First-principles data

r²SCAN with HSE06 band edges gives interstitial Mn in zinc-blende GaP [F-43m] (remark: a lower state may be missing) a ZPL (e⁻ capture at q = +2) of 1.18 eV, a relaxation energy for electron capture in charge state +2 of 0.14 eV, an average vibrational quantum for electron capture by a centre of charge +2 of 28 meV, a lower bound on the Huang–Rhys factor S for electron capture in charge state +2 of 5.1, a classical barrier for electron capture by multiphonon emission at a center of charge +2 of 1.87 eV and a spectral width of the emission at room temperature (e⁻ capture, initial q = +2) of 0.21 eV.